Crystal	Space group	System	Functional	Remark	Result
α-MoO₃	-	interstitial Cu	r2SCAN+rVV10	-	Q_Bader(Cu), q = +3 1.40 e; Q_Bader(Cu), q = +2 1.29 e; Q_Bader(Cu), q = +1 1.00 e; Q_Bader(Cu), q = 0 0.95 e
bare CuO(111)	-	top Cu atom (originally bonded to 3 O) carrying 2 Cl and 2 PMe3 (the surface has 2 H on its O atoms), 1.39 nm² cell	r2SCAN+rVV10	a state is an ion pair, not a neutral adsorbed molecule; a state may be metastable; an electron also moves, which the equation doesn't show; r2SCAN+rVV10 distorts this crystal's cell	Bader charge of the Cu atom 0.45 e; sum of the Bader charges of the ligands -0.85 e; outward shift of the Cu atom 3.28 Å; CN of Cu to the surface (remaining bonds, excluding ligands) 0
rock-salt PbSe	#225	interstitial Cu	r2SCAN+rVV10	-	Q_Bader(Cu), q = +1 0.33 e